Calculated properties

compound, space group, case, theory, result
TiSi₃O₈, #65, -, PBEsol, length of lattice vector a 6.026 Å; b 6.122 Å; c 5.519 Å
GeSiN₂O, #8, -, PBE, length of lattice vector a 5.688 Å; b 9.200 Å; c 5.047 Å
Nb2AsP, Pc, "W substituting for Nb (site 2 of 2), 1 in 16", r²SCAN, length of lattice vector a 4.798 Å; b 4.797 Å; c 6.262 Å; average distance from the dopant site to its 6 nearest neighbors 2.554 Å; relative variation of the volume per atom -0.646 %
CuCr₂Se₄, #141, "Cr-site Ti, 1 in 8", LDA, length of lattice vector a 7.154 Å; c 10.12 Å; average distance from the dopant site to its 6 nearest neighbors 2.515 Å; relative variation of the volume per atom 0.679 %
W₃Al₅, #47, "Al-site Cd (site 3 of 4), 10% Cd", r²SCAN, length of lattice vector a 3.792 Å; b 4.147 Å; c 7.886 Å; average distance from the dopant site to its 12 nearest neighbors 2.851 Å; relative variation of the volume per atom 3.159 %
NaLiSb₂Se₄, #8, "Li-site Pb, 1 in 4", PBEsol, length of lattice vector a 5.795 Å; b 5.786 Å; c 11.80 Å; average distance from the dopant site to its 6 nearest neighbors 3.006 Å; relative variation of the volume per atom 2.109 %
1T-TiS₂, -, "Ti-site Bi, under +1% of biaxial strain in the (0001) plane, 1 in 9", rev-vdW-DF2, length of lattice vector a 3.417 Å; c 5.711 Å; average distance from the dopant site to its 6 nearest neighbors 2.659 Å; relative variation of the volume per atom 1.521 %
InGaP₂, #160, "In-site Cd (site 1 of 2), 1 in 8", PBEsol, length of lattice vector a 3.980 Å; c 39.55 Å; average distance from the dopant site to its 4 nearest neighbors 2.489 Å; relative variation of the volume per atom -0.400 %